Calculated properties

[binary-encounter-Bethe (BEB) theory on G0W0 levels//ωB97X-D3(BJ)] gaseous Hf(NEt2)3, name: tris(diethylamido)hafnium (remark: not checked against measurements): electron-impact total ionization cross section (TICS) at 50 eV = 48.1 Å², electron-impact total ionization cross section (TICS) at 70 eV = 50.2 Å², electron-impact total ionization cross section (TICS) at 100 eV = 48.4 Å², electron-impact total ionization cross section (TICS) at 200 eV = 37.9 Å², electron-impact total ionization cross section (TICS) at 500 eV = 22.0 Å², electron-impact total ionization cross section (TICS) at 1000 eV = 13.3 Å²